{"formula": "fcc Ir Σ9 (114)[1-10] symmetrical tilt grain boundary containing Ru", "case": "substituting for Ir, 3.19 solute atoms per nm²", "xc": "PBEsol + Landauer transport", "remark": "the same calculation in r2SCAN missed its lab check on pure metals' clean boundaries; a lower structure may exist; the solute hardly binds there; the solute's site lies off the boundary plane; may not be converged", "increase in resistance-area product over the clean boundary [fΩ m²]": 0.012, "specific resistance [fΩ m²]": 0.555, "average probability of electron reflection [%]": 53.4, "Landauer conductance per unit area [×10¹⁵ S/m²]": 0.9623}
{"formula": "Zn substituting for Al at the Σ5 (310)[001] symmetric tilt grain boundary in θ-CuAl2", "case": "2.2 solute atoms per nm²", "xc": "r²SCAN + Landauer transport", "remark": "this method missed its lab check on pure metals' clean boundaries; may include another fault beside the boundary; may not be converged", "increase in resistance-area product over the clean boundary [fΩ m²]": 0.015, "specific resistance [fΩ m²]": 0.517, "average probability of electron reflection [%]": 32.4, "Landauer conductance per unit area [×10¹⁵ S/m²]": 0.6258}
{"formula": "Cl at the Σ17 (530)[001] symmetric tilt grain boundary in bcc W", "case": "substituting for W, 1.14 solute atoms per nm²", "xc": "LAK + Landauer transport", "remark": "the same calculation in r2SCAN missed its lab check on pure metals' clean boundaries; may not be converged", "increase in resistance-area product over the clean boundary [fΩ m²]": -0.050, "specific resistance [fΩ m²]": 1.72, "average probability of electron reflection [%]": 55.9, "Landauer conductance per unit area [×10¹⁵ S/m²]": 0.3242}
{"formula": "(101)-twinned MnP-type NiSi with Si replaced by Co at the twin boundary", "case": "0.99 solute atoms per nm²", "xc": "LDA + Landauer transport", "remark": "the same calculation in r2SCAN missed its lab check on pure metals' clean boundaries; a lower structure may exist; what a magnetic solute adds depends strongly on the functional; may not be converged", "increase in resistance-area product over the clean boundary [fΩ m²]": 0.68, "specific resistance [fΩ m²]": 2.26, "average probability of electron reflection [%]": 58.9, "Landauer conductance per unit area [×10¹⁵ S/m²]": 0.2609}
{"formula": "nickel impurity at a Σ13 (320)/[001] symmetric tilt grain boundary in face-centered cubic copper", "case": "substituting for Cu, 4.34 solute atoms per nm²", "xc": "PBEsol + Landauer transport", "remark": "the same calculation in r2SCAN missed its lab check on pure metals' clean boundaries; the solute hardly binds there; the solute's site lies off the boundary plane; may not be converged", "increase in resistance-area product over the clean boundary [fΩ m²]": 0.071, "specific resistance [fΩ m²]": 0.186, "average probability of electron reflection [%]": 17.9, "Landauer conductance per unit area [×10¹⁵ S/m²]": 0.9578}
{"formula": "Ru substituting for Al at the Σ3 (111)[1-10] symmetric tilt grain boundary in CsCl-type NiAl", "case": "7.04 solute atoms per nm²", "xc": "PBEsol + Landauer transport", "remark": "the same calculation in r2SCAN missed its lab check on pure metals' clean boundaries; may not be converged", "increase in resistance-area product over the clean boundary [fΩ m²]": -0.032, "specific resistance [fΩ m²]": 0.648, "average probability of electron reflection [%]": 41.3, "Landauer conductance per unit area [×10¹⁵ S/m²]": 0.6372}
{"formula": "fcc Rh Σ9 (114)[1-10] symmetrical tilt grain boundary containing Mo", "case": "substituting for Rh, 0.82 solute atoms per nm²", "xc": "LAK + Landauer transport", "remark": "the same calculation in r2SCAN missed its lab check on pure metals' clean boundaries; may not be converged", "increase in resistance-area product over the clean boundary [fΩ m²]": 0.019, "specific resistance [fΩ m²]": 0.418, "average probability of electron reflection [%]": 50.0, "Landauer conductance per unit area [×10¹⁵ S/m²]": 1.196}
{"formula": "Si dopant at a twin boundary on the (21-31) plane of hcp ruthenium", "case": "substituting for Ru, 3.21 solute atoms per nm²", "xc": "PBEsol + Landauer transport", "remark": "the same calculation in r2SCAN missed its lab check on pure metals' clean boundaries; the solute changed the boundary's structure; may not be converged", "increase in resistance-area product over the clean boundary [fΩ m²]": 0.217, "specific resistance [fΩ m²]": 0.984, "average probability of electron reflection [%]": 59.7, "Landauer conductance per unit area [×10¹⁵ S/m²]": 0.6066}
{"formula": "L1₂ Al3Sc Σ3 (112)[1-10] symmetric tilt grain boundary with Mn replacing Sc", "case": "1.22 solute atoms per nm²", "xc": "PBEsol + Landauer transport", "remark": "the same calculation in r2SCAN missed its lab check on pure metals' clean boundaries; what a magnetic solute adds depends strongly on the functional; may not be converged", "increase in resistance-area product over the clean boundary [fΩ m²]": 0.14, "specific resistance [fΩ m²]": 1.87, "average probability of electron reflection [%]": 51.4, "Landauer conductance per unit area [×10¹⁵ S/m²]": 0.2744}
{"formula": "Sc at the coherent Σ3 (112)[1-10] twin STGB of Mo (bcc)", "case": "substituting for Mo, 1.37 solute atoms per nm²", "xc": "LAK + Landauer transport", "remark": "the same calculation in r2SCAN missed its lab check on pure metals' clean boundaries; the solute hardly binds there; the solute's site lies off the boundary plane; may not be converged", "increase in resistance-area product over the clean boundary [fΩ m²]": 0.112, "specific resistance [fΩ m²]": 0.788, "average probability of electron reflection [%]": 47.6, "Landauer conductance per unit area [×10¹⁵ S/m²]": 0.6040}
{"formula": "Cu at the Σ19 (331) symmetric tilt grain boundary about [1-10] in fcc Al", "case": "interstitial, 1.15 solute atoms per nm²", "xc": "PBEsol + Landauer transport", "remark": "the same calculation in r2SCAN missed its lab check on pure metals' clean boundaries; may not be converged", "increase in resistance-area product over the clean boundary [fΩ m²]": 0.020, "specific resistance [fΩ m²]": 0.358, "average probability of electron reflection [%]": 34.3, "Landauer conductance per unit area [×10¹⁵ S/m²]": 0.9570}
{"formula": "substitutional Cu on the Co sublattice at the Σ3 (112)[1-10] symmetric tilt boundary in fluorite CoSi2", "case": "2.89 solute atoms per nm²", "xc": "LAK + Landauer transport", "remark": "the same calculation in r2SCAN missed its lab check on pure metals' clean boundaries; the solute changed the boundary's structure; may not be converged", "increase in resistance-area product over the clean boundary [fΩ m²]": -0.46, "specific resistance [fΩ m²]": 1.35, "average probability of electron reflection [%]": 52.1, "Landauer conductance per unit area [×10¹⁵ S/m²]": 0.3866}
{"formula": "Ru substituting for Ti at the (131) twin boundary in C54 TiSi2", "case": "1.37 solute atoms per nm², with a the shortest axis and c the longest", "xc": "LAK + Landauer transport", "remark": "the same calculation in r2SCAN missed its lab check on pure metals' clean boundaries; may not be converged", "increase in resistance-area product over the clean boundary [fΩ m²]": 0.020, "specific resistance [fΩ m²]": 1.93, "average probability of electron reflection [%]": 54.8, "Landauer conductance per unit area [×10¹⁵ S/m²]": 0.2840}